First-principles data

[ωB97M-V//ωB97X-D3(BJ)] gaseous AsS2⁺, rearranged, cation of: arsenic disulfide: spin multiplicity of the ground state = 1